First-principles data

ScZrTiNbC₄ (Imma); r2SCAN; average distance from Ti to its 6 nearest neighbors: 2.270 Å